First-principles data

With PBEsol, we obtain for Au₂Ag₃In₃ [Pmm2] (uniaxially strained by -4.5% along [100]) a cell volume per atom of 18.7 Å³/atom.
Calculations on 3C-aluminium nitride (uniaxially strained by +0.75% along [111]) with PBE yield a total energy per atom referenced to zero strain of 0.749 meV/atom and a longitudinal stress in uniaxial tension (+) or compression (−) of 3.078 GPa.
With PBEsol, we obtain for a sheet of Hf2ZrSnSe8 (+1% biaxial strain in its plane) a total energy per atom referenced to zero strain of 1.856 meV/atom and a mean in-plane stress (σxx + σyy)/2 (negative in compression) of 0.755 N/m.
Calculations on InAlSb₂ [R3m] with PBE+D3(BJ) (remark: doubtful: it includes the strain energy of another functional's geometry) yield a relative energy taking the P3m1 atomic ordering with 33% unlike-species pairs as zero of -0.897 meV/atom.